Calculated properties

Si3N4(0001) (β phase) covered by NH2 at 6.0 per nm² and NH at 6.0 per nm², etch step (*N)2(*NH)SiF + HCOOH(g) → (*N)2SiF(OCHO)···*NH2 (HCOOH adding across the Si-N back bond (to *NH)), 1.50 nm² cell by transition-state theory on ωB97M-V//r2SCAN+rVV10 (remark: r2SCAN+rVV10 missed its lab check on barriers; a lower path may exist) -> log10 of the rate of crossing the barrier in s⁻¹ (from the gas at 1 Torr, per free site, 25 °C) -8.6, log10 of the rate of crossing the barrier in s⁻¹ (from the gas at 1 Torr, per free site, 250 °C) -4.8, log10 of the rate of crossing the barrier in s⁻¹ (from the gas at 1 Torr, per free site, 600 °C) -2.7, log10 of the rate constant of crossing the barrier in s⁻¹ (from the adsorbed state, 25 °C) -7.1, log10 of the rate constant of crossing the barrier in s⁻¹ (from the adsorbed state, 250 °C) 0.9, log10 of the rate constant of crossing the barrier in s⁻¹ (from the adsorbed state, 600 °C) 5.1